Simulation summary

With RPBE, we obtain for the Σ5 (210)[001] symmetric tilt CSL boundary in L1₂ Al3Sc with Al substituted by Ag (one segregated atom for every 1.12 nm² of boundary) (remark: not checked against measurements) a segregation energy at the most stable site, relative to a substitutional site in bulk Al3Sc (negative = favorable segregation) of -0.49 eV.